Computed values

Q: What does r2SCAN meta-GGA give for the (010) surface of Hf3GeC2 (Cmcm)?
A: The surface formation energy is 0.53 J m⁻².

Task: estimate the r2SCAN meta-GGA result for V₂BeO₆(101̄0) surface (P3₂12).
Answer: surface formation energy 0.53 J m⁻²

Q: What does r2SCAN meta-GGA give for MnWB(1 0 0) surface (Fmmm)?
A: The surface formation energy is 2.84 J m⁻².

Q: What does r2SCAN meta-GGA give for the (103) surface of OsB (I41md)?
A: The surface formation energy is 3.09 J m⁻².

Task: estimate the r2SCAN meta-GGA result for Al₄Co₂FeMn(1 1 4) surface (Imm2).
Answer: surface formation energy 2.01 J m⁻²

Q: What does r2SCAN meta-GGA give for MoLaO₃(1 0 0) surface (Pnma)?
A: The surface formation energy is 1.47 J m⁻².

Task: estimate the r2SCAN meta-GGA result for Pd₂NiMg(1 0 0) surface (P4/mmm).
Answer: surface formation energy 1.47 J m⁻²

Task: estimate the r2SCAN meta-GGA result for the (100) surface of Ir2P (Fm-3m).
Answer: surface formation energy 1.99 J m⁻²

Q: What does r2SCAN+rVV10 give for the (12-32) surface of Ca3LaSb3 (R3c)?
A: The surface formation energy is 0.88 J m⁻².

Q: What does r2SCAN+rVV10 give for CdSrCs₂I₆(022̄1) surface (R3)?
A: The surface formation energy is 0.19 J m⁻².

Task: estimate the r2SCAN meta-GGA result for AlCo₂Mn₅(1 1 3) surface (P4/nmm).
Answer: surface formation energy 2.16 J m⁻²

Q: What does r2SCAN meta-GGA give for the (011) surface of AgHg6InSi4O4F24 (P1)?
A: The surface formation energy is 0.41 J m⁻².